First-principles data

Crystal; Space group; Functional; Result
CoWTaTi; #216; TM; "density of states within about 0.2 eV of the Fermi energy 0.462 states/eV per atom; Fermi velocity averaged over the Fermi surface 3.001 10⁵ m/s"
Co3AgCu4; Pmm2; GGA-PBEsol; magnetic moment 0.6 Bohr magnetons per atom
Mo4Al2Nb3; #164; HSE06 hybrid DFT; density of states within about 0.2 eV of the Fermi energy 0.438 states/eV per atom
ZnBe2BaB2O6F2; #147; HSE06 hybrid DFT; calculated band gap 7.1 eV
Ga4CdSb4S; #160; HSE06 hybrid DFT; calculated min. direct gap 0.764 eV
Ba2IrHgN; P4/mmm; DFT-LDA; mean atomic volume 24 Å3/atom
GaCdHf4N2; #187; PET-OMat-S (machine-learned potential); "Voigt–Reuss–Hill shear modulus 76.45 GPa; E_Hill 194.1 GPa; elastic modulus C11 253.3 GPa; elastic modulus C12 84.03 GPa; elastic modulus C13 91.13 GPa; elastic modulus C33 223.2 GPa"
K2CdGe; Cmcm; r2SCAN meta-GGA; calculated min. direct gap 0.506 eV